* ordered Si0.5Sn0.5 (P-6m2), -1% biaxial strain in the (0001) plane: r²SCAN mean atomic volume 27 Å³/atom
* YNb2B6 (P6/mmm): MACE-MPA-0 (machine-learned potential) mean atomic volume 10 Å³/atom
* Zr2HfNbSe8 (C2/m), -1% biaxial strain in the (100) plane: rVV10 mean atomic volume 25 Å³/atom
* Ca2Rh3Sb (R-3m): PET-OMAD-S (machine-learned potential) mean atomic volume 19 Å³/atom
* Ga2SeTe2 (Cc), -0.5% biaxial strain in the (010) plane: MACE-MPA-0 (machine-learned potential) mean atomic volume 31 Å³/atom
* La2Ni2AsP (Amm2): r²SCAN mean atomic volume 20 Å³/atom
* RuRh2Pt (I-4m2), +0.5% uniaxial strain along [001]: r2SCAN+rVV10 mean atomic volume 14 Å³/atom
* ZrTaNb2 (Fm-3m): revTPSS mean atomic volume 19 Å³/atom